Simulation summary

When SrCuCo2F8 in Cmmm is calculated with DFT (PBEsol), the total magnetic moment per atom is 0.58 μB/atom.

We ran DFT-LDA on Fe3Co4Pt in I4/mmm and found that its DOS within ~0.4 eV of EF is 0.970 states/eV per atom, its degree of spin polarisation around EF is -53.48 % and its largest on-site spin moment is 2.796 μB.

When Hg2Tl4TeO in P2/m is calculated with HSE06 hybrid DFT, the computed band gap is 0.00 eV.

We ran HISS on a (100)-oriented surface of Pb2CdS3 in Imm2 (10.6 Å slab) and found that its computed band gap is 0.91 eV.

We ran DFT (PBEsol) on a (101)-oriented surface of BaBe2N2 in I4/mcm (7.0 Å slab) and found that its surface energy per unit area is 1.13 J/m2.

We ran HSE06 hybrid DFT on a (110)-oriented surface of BaSn2O3 in C2/c (10.0 Å slab) and found that its surface energy per unit area is 0.39 J/m2.

We ran DFT (PBEsol) on a slab model of the (10-10) surface of MgIn2As2 (ca. 10 Å thick, in the ordered crystal's own setting, outermost In sites occupied by Tl) and found that its DOS within ~0.2 eV of EF is 0.618 states/eV per atom.

When BaS3 in Aea2 is calculated with HSE06 hybrid DFT (remark: doubtful: two programs disagree under PBEsol), the heat of formation is -1.18 eV/atom.

When MnRh2S4 in I41/amd is calculated with r2SCAN+rVV10, the largest on-site spin moment is 4.140 μB.

When the (110) surface of V4MoIr5 in P4/mmm (3.9 Å film) is calculated with DFT-LDA, the E_vac − EF is 4.49 eV.

When the (100) surface of PtCu2Al in I-4m2 (7.5 Å film) is calculated with r2SCAN meta-GGA, the DOS within ~0.2 eV of EF is 0.358 states/eV per atom.

We ran SG4 on TlCdBr3 in Pnma (remark: doubtful: it includes the strain energy of another functional's geometry) and found that its heat of formation is -0.88 eV/atom.

We ran r2SCAN+rVV10 on a (010)-oriented surface of Zr2CrN3 in Immm (9.0 Å slab) and found that its DOS within ~0.2 eV of EF is 0.282 states/eV per atom and its largest on-site spin moment is 3.108 μB.

We ran DFT (PBEsol) on a (110)-oriented surface of AuSbTe in C2/c (12.6 Å slab) and found that its surface energy per unit area is 0.31 J/m2.

We ran r2SCAN meta-GGA on In on the W site (InW) in a sheet of ordered W0.5Mo0.5S0.5Se1.5 (on 1 of 6 sublattice sites) (remark: doubtful) and found that its EA is 5.17 eV.

When a (11-20)-oriented surface of CoPt2Cu2 in R3m (4.0 Å slab) is calculated with DFT (PBEsol), the surface energy per unit area is 2.25 J/m2.

We ran HSE06 hybrid DFT on a (010)-oriented surface of Sr3Pd2Sn3 in C2/m (9.3 Å slab) (remark: doubtful: it includes the strain energy of another functional's geometry) and found that its surface energy per unit area is 0.95 J/m2.

We ran revTPSS on a neutral Ta vacancy in Ta2Ru3 in I4/mmm (25-atom cell, Ru-rich) (remark: doubtful: it includes the strain energy of another functional's geometry) and found that its defect formation enthalpy ΔHf is 3.01 eV.

We ran BLYP on Pt4CoCuAl6 in I4/mmm and found that its DOS within ~0.4 eV of EF is 0.347 states/eV per atom.

We ran PBE0@PBE on a 2D sheet of ordered InSe0.5S0.5 and found that its computed band gap is 3.05 eV.

When Zr3SiGe2 in C2/c is calculated with mBEEF, the DOS within ~0.4 eV of EF is 0.351 states/eV per atom.

When Ba3Cu2Si4 in C2/m is calculated with DFT-LDA, the volume is 23.7 Å^3/atom.

When W5Mo in P4/mmm is calculated with OFR2 (remark: doubtful: it includes the strain energy of another functional's geometry), the heat of formation is 0.00 eV/atom.

When a neutral vanadium vacancy defect (Va(V)) in SrBiVO5 in P-1 (32-site supercell) is calculated with DD-PBE0, the computed largest energy gap near the Fermi level is 3.278 eV, the computed gap between the highest occupied and lowest unoccupied levels is 3.278 eV, the total magnetic moment per cell is 1 μB and the largest on-site spin moment is 0.330 μB.

When BaSrCuAsO in Pm is calculated with MACE-MPA-0 (machine-learned potential), the volume is 23.1 Å^3/atom.

When La2Zn7Ga in P-4m2 is calculated with r2SCAN+SOC, the DOS within ~0.4 eV of EF is 0.533 states/eV per atom.

We ran HSE06 hybrid DFT on Co2Ru4Ni6Cu3 in C2/m (remark: doubtful) and found that its heat of formation is 0.04 eV/atom.

We ran PET-MAD-S 1.6 (machine-learned potential) on ordered In0.6Ga0.4Te in I4/mmm and found that its volume is 28.3 Å^3/atom.

We ran HSE06 hybrid DFT on a (110)-oriented surface of Hf3Zn2 in P4/mmm (6.8 Å slab) and found that its E_vac − EF is 4.22 eV.

When W2IrRh3Al2 in I4mm is calculated with DFT (PBEsol), the heat of formation is -0.62 eV/atom.

When Ca3Mg2Ga4 in C2/m is calculated with HISS, the DOS within ~0.4 eV of EF is 0.351 states/eV per atom.

When TaSSe in R3m is calculated with r2SCAN+rVV10, the computed band gap is 0.00 eV. As measured, TaSSe (1T, P-3m1) has a band gap of 0 eV (a metal, no gap).